Simulation summary

sodium strontium thorium nitride (Na2Sr2Th3N6) (space group #166)
functional: r2SCAN with spin-orbit coupling
spin splitting at the valence edge in r2SCAN: 0.000 meV
linear coefficient of the valence edge's spin splitting in r2SCAN: 0.00 eV Å
share of Rashba's pattern in the valence edge's spins in r2SCAN: 0.00 %
spin splitting at the conduction edge in r2SCAN: 0.000 meV
linear coefficient of the conduction edge's spin splitting in r2SCAN: 0.00 eV Å

TlBi5B10O24 (space group #4)
functional: r2SCAN with spin-orbit coupling
spin splitting at the valence edge in r2SCAN: 4 meV
linear coefficient of the valence edge's spin splitting in r2SCAN: 0.04 eV Å
share of Rashba's pattern in the valence edge's spins in r2SCAN: 0.00 %
spin splitting at the conduction edge in r2SCAN: 75 meV
valley splitting of the valence edge in r2SCAN: 0.000 meV

silver palladium iridium sulfide (Ag15Pd2Ir15S32) (space group #6)
functional: r2SCAN with spin-orbit coupling
spin splitting at the valence edge in r2SCAN: 11 meV
spin splitting at the conduction edge in r2SCAN: 1 meV
linear coefficient of the conduction edge's spin splitting in r2SCAN: 0.02 eV Å
share of Rashba's pattern in the conduction edge's spins in r2SCAN: 0.00 %
valley splitting of the valence edge in r2SCAN: 0.000 meV

W3TeSe5 (space group #189)
functional: r2SCAN with spin-orbit coupling
spin splitting at the valence edge in r2SCAN: 0.000 meV
linear coefficient of the valence edge's spin splitting in r2SCAN: 0.02 eV Å
share of Rashba's pattern in the valence edge's spins in r2SCAN: 0.00 %
spin splitting at the conduction edge in r2SCAN: 0.000 meV
linear coefficient of the conduction edge's spin splitting in r2SCAN: 0.02 eV Å